{"formula": "AuGaS2", "sg": "Cc", "xc": "r²SCAN with HSE06 band edges", "p-type pinning energy E_pin(p) − E_VBM [eV]": -0.61, "n-type doping limit below the CBM [eV]": 1.20}